Q: What does MACE-MPA-0 (machine-learned potential) give for trigonal NiFe$_{2}$ (No. 164)?
A: The relative energy E$_{rel}$ (reference: Cmme structure) is 51.68 meV atom⁻¹.

Q: What does EAM (force field) give for TiMo (Pm-3m)?
A: The relative energy E$_{rel}$ (reference: Cmme structure) is 71.24 meV atom⁻¹.